RuAl (space group P4/mmm) | RPA@r2SCAN | formation energy -0.63 eV per atom [observed: RuAl (Pm-3m): formation enthalpy = -120 kJ/mol]